Calculated properties

Within r²SCAN, orthorhombic Pd4Ca3Ge4 (space group Immm, no. 71) is found to have a spectral reflectance R(λ) at 450 nm of 50 %, a spectral reflectance R(λ) at 550 nm of 55 %, a spectral reflectance R(λ) at 633 nm of 55 % and a spectral reflectance R(λ) at 650 nm of 55 %.